DFT results

Within r²SCAN, a Ga atom (bonded to 4 O; 2.78 Å from the defect) at an O vacancy holding two H (charge 0; as two H on metals; the missing O was bonded to 2 Ga and 2 Zn; nearest metals Ga at 1.8 Å, Zn at 2.1 Å, Ga at 2.7 Å, Zn at 2.7 Å and Zn at 3.6 Å) in a-InGaZnO4 (low density, 5.24 g/cc) (remark: such values missed their lab check; a learned potential made the glass; includes a lasting rearrangement of the glass) is found to have a nuclear quadrupole coupling constant C_Q of ⁷¹Ga of -17.5 MHz and a η_Q of 0.77.